tetragonal HfZrPdAu (P4mm, no. 99) by DFT-r2SCAN -> reflectance trough wavelength 620 nm, reflectance at the local minimum of the reflection spectrum 44 %
tetragonal Nb14WAl (P4/mmm, no. 123) by DFT-r2SCAN -> DOS at E_F 1.10 per eV per atom